First-principles data

## TlHfO5As (Pna21, orthorhombic), temperature: 300
DFT (r2SCAN) results
share of the heat-carrying phonons' scattering that is by four-phonon collisions at 300 K by the Boltzmann equation in r2SCAN: 16.7 %
free path beyond which half of the heat is carried at 300 K by the Boltzmann equation in r2SCAN: 1.1 nm

## VO (vanadium monoxide) (P63/mmc, hexagonal), temperature: 300, grain: 2
DFT (r2SCAN) results
share of the heat-carrying phonons' scattering that is by four-phonon collisions at 300 K by the Boltzmann equation in r2SCAN: 3.7 %
free path beyond which half of the heat is carried at 300 K by the Boltzmann equation in r2SCAN: 115.0 nm

## parawollastonite-type cadmium metasilicate, temperature: 300
r2SCAN+rVV10 results
share of the heat-carrying phonons' scattering that is by four-phonon collisions at 300 K by the Boltzmann equation in r2SCAN: 14.8 %
free path beyond which half of the heat is carried at 300 K by the Boltzmann equation in r2SCAN: 15.7 nm

## AlBeB (F-43m, cubic), temperature: 300, grain: 20
DFT (r2SCAN) results
share of the heat-carrying phonons' scattering that is by four-phonon collisions at 300 K by the Boltzmann equation in r2SCAN: 5.4 %
free path beyond which half of the heat is carried at 300 K by the Boltzmann equation in r2SCAN: 77.5 nm

## Al6OsFe8Si9 (P-1, triclinic), temperature: 300
DFT (r2SCAN) results
share of the heat-carrying phonons' scattering that is by four-phonon collisions at 300 K by the Boltzmann equation in r2SCAN: 2.9 %
free path beyond which half of the heat is carried at 300 K by the Boltzmann equation in r2SCAN: 74.1 nm

## ZrV(BO3)2 (R-3), temperature: 300
DFT (r2SCAN) results
share of the heat-carrying phonons' scattering that is by four-phonon collisions at 300 K by the Boltzmann equation in r2SCAN: 3.5 %
free path beyond which half of the heat is carried at 300 K by the Boltzmann equation in r2SCAN: 42.5 nm

## BaMnO3 (barium manganite) (Pnma, orthorhombic), temperature: 300
DFT (r2SCAN) results
share of the heat-carrying phonons' scattering that is by four-phonon collisions at 300 K by the Boltzmann equation in r2SCAN: 14.7 %
free path beyond which half of the heat is carried at 300 K by the Boltzmann equation in r2SCAN: 24.5 nm

## Cr3Cs2Te4 (C2/c, monoclinic), temperature: 300
DFT (r2SCAN) results
share of the heat-carrying phonons' scattering that is by four-phonon collisions at 300 K by the Boltzmann equation in r2SCAN: 19.2 %
free path beyond which half of the heat is carried at 300 K by the Boltzmann equation in r2SCAN: 8.5 nm

## MnIn2O4 (Fd-3m), temperature: 300
DFT (r2SCAN) results
share of the heat-carrying phonons' scattering that is by four-phonon collisions at 300 K by the Boltzmann equation in r2SCAN: 4.6 %
free path beyond which half of the heat is carried at 300 K by the Boltzmann equation in r2SCAN: 192.7 nm

## W2Si3As3S4 (P-6, hexagonal), temperature: 300
r2SCAN+D4 results
share of the heat-carrying phonons' scattering that is by four-phonon collisions at 300 K by the Boltzmann equation in r2SCAN: 8.2 %
free path beyond which half of the heat is carried at 300 K by the Boltzmann equation in r2SCAN: 250.4 nm

## IrCoGd2B4 (P21/m, monoclinic), temperature: 300
r2SCAN+rVV10 results
share of the heat-carrying phonons' scattering that is by four-phonon collisions at 300 K by the Boltzmann equation in r2SCAN: 2.6 %
free path beyond which half of the heat is carried at 300 K by the Boltzmann equation in r2SCAN: 108.3 nm

## Re2WZrN6 (Amm2, orthorhombic), temperature: 300
DFT (r2SCAN) results
share of the heat-carrying phonons' scattering that is by four-phonon collisions at 300 K by the Boltzmann equation in r2SCAN: 1.6 %
free path beyond which half of the heat is carried at 300 K by the Boltzmann equation in r2SCAN: 131.8 nm